Calculated properties

the reaction HCOOH* → HCOO* + H* on Mo(321) precovered with 1.8 acac per nm², 1.67 nm² cell, acac: acetylacetonate by rev-vdW-DF2 (remark: this method missed its lab check on clean surfaces' barriers; the layer has a lower arrangement that the search missed; any barrier to entering the layer is left out) -> ETS − E(gas-phase reactant) -1.31 eV
perovskite SrZrO3 with 2 interstitial H and 1 Sr vacancy in 8 formula units, lowest arrangement found, stress-free, space group Pm, pseudocubic axes a ≤ b ≤ c by r2SCAN+rVV10 (remark: this method missed its lab check; the cell is polar, so this may be a frozen ferroelectric's response) -> soft TO mode frequency for E ∥ a 87 1/cm, soft-mode frequency (E ∥ b) 188 1/cm, soft-mode wavenumber along c 225 1/cm, relative contribution of the soft mode to the lattice dielectric constant along a 0.16, soft-mode fraction of the ionic dielectric constant along b 0.15, soft-mode fraction of the ionic dielectric constant along c 0.10
ferroelectric LiTaO₃ in #161, Ca substitutional on Ta by r2SCAN with HSE06 band edges -> zero-phonon line (ZPL) for electron capture at q = +1 3.72 eV
amorphous multicomponent oxide with In, Ga and Zn cations in a mole ratio of 3:1:2, H atom (of a hydroxyl; nearest O at 0.972 and 2.18 Å; its O has Zn at 1.88 Å (which has 4 O), Zn at 1.97 Å (5 O)) at interstitial H (charge +1; as a hydroxyl; nearest metals Zn at 2.3 Å, Zn at 2.5 Å, Zn at 2.8 Å, Ga at 3.1 Å and Zn at 3.1 Å) by r²SCAN (remark: such values missed their lab check, which had only other elements; a learned potential made the glass) -> nuclear quadrupole coupling constant C_Q of ²H 0.280 MHz, electric field gradient asymmetry parameter 0.05
the aqueous cleavage of the Si-N bond of SiH(OH)2-NHSiH3 (a cluster model of silicon nitride) by two HF, 3 further explicit waters, etchant at 1 mol/L, its parts already together, associative path by PBE0-D3(BJ)/SMD//B3LYP-D4 (remark: this method missed its lab check) -> relative Gibbs energy of the pre-reactive complex (25 °C, separated reactants as zero) 20.6 kJ/mol, G_rel of the 1st TS (forming Si–F bond, 25 °C, zero at separated reactants) 47.2 kJ/mol, ΔG of the adduct intermediate with respect to the separate reactants at 25 °C -10.0 kJ/mol, G(product complex) − G(separated reactants) at 25 °C -48.7 kJ/mol
gaseous LaH(OiPr)2, name: hydridodiisopropoxolanthanum by B2GP-PLYP-D3(BJ)//ωB97X-D3(BJ) (remark: not checked against measurements) -> ionization energy without geometry relaxation 7.96 eV, adiabatic IE with rearrangement upon ionization 6.61 eV, electron affinity at the fixed neutral geometry 0.47 eV, electron affinity (adiabatic) 0.55 eV, vertical detachment energy (VDE) of the anion 0.65 eV
Nb_Ti-doped cubic SrTiO₃ (Pm-3m) at 3.7% Ti-site occupancy (6.2×10^20 cm^-3), periodically doped with neutral impurities, r2SCAN cell parameters from before doping, excluding SOC by r²SCAN (remark: not checked against measurements; forms that distort the whole host were lower) -> doping shift ΔEv of the lowest-energy component of the split VB edge -0.142 eV, spectral weight in the lowest-energy level arising from valence band edge splitting 9 %, doping-induced shift of the second-lowest VBM-derived level -0.034 eV, spectral weight w of the second-lowest-lying state split from the VB edge 91 %
rhombohedral BaTiO₃, Pd interstitial defect, Δμi = 0 for all elements, relative to the elemental phases by rev-vdW-DF2 with HSE06 band edges (remark: a lower state may be missing; not checked against measurements) -> formation energy with the Fermi level at midgap 3.71 eV, preferred defect charge q with the electron chemical potential at mid-gap 2 e
CoSi₂ in #225, one excess Ni atom, occupying a Co site after displacing its Co atom by PBEsol (remark: not checked against measurements; a lower pair with a displaced host atom isn't counted) -> relative formation energy of Ni (most stable site = 0) under extreme Co-rich conditions, at which a native defect forms at no energy cost 0.10 eV, relative formation energy of Ni (most stable site = 0) under extreme Si-rich conditions, at which a native defect forms at no energy cost 0.96 eV, relative formation energy of Ni (most stable site = 0) at chemical potentials midway between the two limits 0.53 eV
bare, unpassivated (110) InP, C atom (bonded to 3 H and N; one of 8 alike) of intact adsorbed Hf(NMe2)4, surface coverage 0.68 nm⁻² by r2SCAN on r2SCAN+rVV10 geometries -> ground-state QTAIM charge of C 0.31 e, Bader charge on C in the core-hole state, including the charge of the hole -0.80 e, adsorbate's uptake of Bader electrons in response to core ionisation (overstates the charge transfer) 0.18, initial-state C 1s CLS range over like atoms (max − min) 0.45 eV
tetragonal GeO₂, As substitutional on Ge paired with a F substitutional on O, charge +1, spin 1/2, about Cs symmetry, nucleus: As with 5 O at 1.78 to 1.94 Å, part of the defect and with the most spin by HSE06 (remark: this charge is never the stable one; the isotropic part lacks core polarization; in a test radical the isotropic part was over 25% off the all-electron value) -> smallest-magnitude principal value of the ⁷⁵As hyperfine tensor 6914 MHz, ⁷⁵As hyperfine principal component A2 (ordered by magnitude) 6923 MHz, ⁷⁵As hyperfine principal component Azz (largest in magnitude) 7100 MHz
amorphous multicomponent oxide with In, Ga and Zn cations in a mole ratio of 1:2:1, Zn atom (neighbours O at 1.86, 1.96, 1.97 and 2.11 Å; nearest metal Zn at 2.68 Å; 3.55 Å from the defect) at interstitial H (charge +1; as a hydroxyl; nearest metals Ga at 2.3 Å, In at 2.6 Å, Ga at 2.8 Å, Ga at 2.8 Å and Ga at 2.9 Å) by HSE06 ΔSCF on r2SCAN geometries (remark: not checked against measurements; a learned potential made the glass; without the cell's charged background, about 0.2 eV higher per unit of positive charge) -> Zn 2p core-level binding energy shift relative to the Zn average in the defect-free film 0.57 eV
β-Si₃N₄(0001) with surface group densities of 6.0 nm⁻² for NH₂ and 6.0 nm⁻² for NH, etch step (*N)2(*NH)GeF + HCl(g) → (*N)2GeClF···*NH2 (HCl adding across the Ge-N back bond (to *NH); Ge in place of the reacting Si atom), periodic slab with a lateral area of 1.50 nm² by RPBE//r2SCAN+rVV10 (remark: r2SCAN+rVV10 missed its lab check on barriers; a higher saddle may lie on the way; a proton is already shared or passed in the adsorbed state) -> forward barrier from the adsorbed state 1.25 eV
indium zinc oxide (amorphous, 2 In per 1 Zn), O atom (bonded to 3 In and 1 Zn; 3.82 Å from the defect) at an O vacancy (charge +2; the missing O was bonded to 3 In and 1 Zn; nearest metals In at 2.3 Å, In at 2.5 Å, In at 2.6 Å, In at 2.8 Å and Zn at 2.9 Å) by LAK on r2SCAN geometries (remark: such values missed their lab check; a learned potential made the glass; includes a lasting rearrangement of the glass) -> ¹⁷O C_Q 2.34 MHz
CuCl₂(001) surface, reaction Cu* + 2 Cl* + PF3(g) → Cu vacancy + CuCl2(PF3)(g) at a top Cu atom (originally bonded to 4 Cl), lateral cell area of 1.67 nm² by HSE06-D3(BJ)//r2SCAN+rVV10 (remark: not checked against measurements; a lower magnetic state may exist; its electronic state is in doubt) -> total reaction energy per atom removed 3.00 eV
an As dangling bond (backed by two Ga and one In) near the interface of Al2O3 on In0.5Ga0.5As(110), 1.0 Å into the In0.5Ga0.5As from interface 1, the upper (110) face of In0.5Ga0.5As against Al2O3, total charge 0, reaction: among the atoms of As• + HCl, a step that breaks As-Ga, Al-O, Al-O, Al-O, Al-Cl and O-H and forms As-Cl, Ga-O, Al-O, Al-H, O-Al, Al-O and Al-H by r²SCAN (remark: one path at one site in one model; a more direct path may be much lower; may include a change elsewhere in the stack; not checked against measurements) -> transition-state energy relative to the isolated neutral dangling bond and gas-phase HCl 2.34 eV
amorphous multicomponent oxide with In, Ga and Zn cations in a mole ratio of 1:3:2, Zn atom (bonded to 4 O; 3.92 Å from the defect) at interstitial H (charge -1; as H on metal; nearest metals Ga at 1.8 Å, In at 2.1 Å, Ga at 2.5 Å, Zn at 2.6 Å and Ga at 2.6 Å) by LAK on r2SCAN geometries (remark: such values missed their lab check; a learned potential made the glass; usually not the lowest form at this charge) -> C_Q(⁶⁷Zn) 28.5 MHz
HfO₂ in the tetragonal P42/nmc phase with 6.25% calcium and 6.25% tungsten substitution on the cation sublattice, zero stress, one Hf₂₈Ca₂W₂O₆₄ special quasirandom structure (SQS) by HSE06 on r2SCAN+rVV10 geometries (remark: not checked against measurements; the tetragonal cell is distorted, and is tetragonal only on average) -> calculated band-gap energy (counting any defect levels) 4.29 eV
gaseous Nb(SiMe3)F4, name: tetrafluoro(trimethylsilyl)niobium by r2SCAN-D4//ωB97X-D3(BJ) (remark: not checked against measurements) -> ionization energy without geometry relaxation 8.88 eV, adiabatic IE with rearrangement upon ionization 7.25 eV, electron affinity at the fixed neutral geometry 0.70 eV, electron affinity (adiabatic) 1.56 eV, vertical detachment energy (VDE) of the anion 2.10 eV
freestanding (111)-oriented nonpolar Pbcn Hf₀.₅Zr₀.₅O₂ thin film with a thickness of 5 cation layers, 1 HF adsorbed on each side of the slab per 48 Å² cell, Hf and Zr on alternating planes, indexed to a 4.9 × 5.7 × 5.2 Å bulk cell by LDA on r2SCAN+rVV10 geometries (remark: not checked against measurements) -> energy of the uncleaved crystal above the bulk monoclinic phase (space group P21/c) 194.4 meV per cation
BN in #216, C substitutional on B paired with an O substitutional on N, charge +1, spin 1/2, about C3v symmetry, nucleus: N with 1 C at 1.44 Å and 3 B at 1.58 to 1.60 Å, 1.44 Å from the atom with the most spin, mean of 3 alike by HSE06 -> smallest-magnitude principal value of the ¹⁴N hyperfine tensor -1.33 MHz, intermediate-magnitude principal value of the ¹⁴N hyperfine tensor -6.96 MHz, ¹⁴N hyperfine A-tensor eigenvalue with the largest absolute value -7.61 MHz, core polarisation term of the ¹⁴N isotropic HFCC -0.27 MHz
cyclo-[C(CHCH₂)CHCHCHCH] on Al-terminated Ni₂Al₃(10-11) by rev-vdW-DF2 (remark: this method missed its lab check) -> formation energy ΔEf with respect to gaseous CH₄ and H₂ 5.70 eV
BP (space group F-43m) doped with 6.7×10²⁰ cm⁻³ O occupying 1.56% of the P sublattice, neutral impurities periodically arranged on sites of 3m symmetry, undoped crystal's r2SCAN cell dimensions, no spin-orbit interaction by TASK on r2SCAN geometries (remark: not checked against measurements; other states lie between the host-like edges) -> calculated doping-induced band gap change between the host-like band edges 0.065 eV
monoclinic P21/c HfO₂ with 18.8% cation-site Ho doping and 4.69% of O sites vacant for charge compensation, zero stress, one Hf₂₆Ho₆O₆₁ special quasirandom structure (SQS) by r²SCAN (remark: not checked against measurements; the polar phase is strongly distorted) -> energy referenced to the polar Pca21 structure -19.2 meV per formula unit